HSE06 hybrid DFT predicts that interstitial H near the SiO2/4H-SiC interfaces on both polar faces (model 3) (1.2 Å into a-SiO2 from interface 1 (Si-face 4H-SiC(0001)/SiO2), coordinated by 1 C in charge state +1, by 1 Si in charge state -1) (remark: one site in one model; this method missed its lab check; includes rebonding) has a fixed-geometry 0 → -1 level above the valence-band edge of 4H-SiC of 3.51 eV, a Franck-Condon relaxation energy in charge state -1 after the vertical transition from 0 of 0.79 eV, a fixed-geometry -1 → 0 level above the valence-band edge of 4H-SiC of 1.71 eV, a Franck-Condon relaxation energy in charge state 0 after the vertical transition from -1 of 1.01 eV and a ΔQ (0/-1) of 2.6 amu^½ Å.
r2SCAN ΔSCF gives an O atom (neighbours Ga at 1.80 Å (which has 4 O), Ga at 1.89 Å (3 O), Zn at 1.95 Å (5 O); 3.0 Å from the defect) at an O vacancy with one H 3.2 Å away (charge -1; as H on metal; the missing O was bonded to 1 In, 1 Ga and 2 Zn; the metals nearest to the vacant site are Ga at 1.5 Å, In at 1.9 Å, Zn at 2.2 Å, In at 3.0 Å and In at 3.6 Å) in amorphous 2:1:2 indium-gallium-zinc oxide (remark: not checked against measurements; a learned potential made the glass; metals trap two of the electrons, and in HSE06 such forms are almost never as stable as charge +1; without the cell's charged background, about 0.2 eV higher per unit of positive charge) a core-electron binding energy shift ΔCEBE of O 1s from the O mean in the defect-free film of -0.10 eV.